Simulation summary

CrAg5 (Cmmm) by MS0 → formation energy 0.1 eV/atom
BaPdCdGa (R3m, no. 160) by LDA (remark: doubtful: it includes the strain energy of another functional's geometry) → formation energy -0.5 eV/atom